Calculated properties

ZnMg<sub>5</sub>N<sub>4</sub> (#59) by DFT-r2SCAN -> cell volume per atom 12 Å3/atom
NiZrSb (#62) by DFT-r2SCAN -> cell volume per atom 18 Å3/atom
La<sub>3</sub>TlO<sub>6</sub> (#36) by DFT-HSE06 -> cell volume per atom 17 Å3/atom
Ce<sub>2</sub>BaO<sub>4</sub> (#62) by DFT-r2SCAN -> cell volume per atom 17 Å3/atom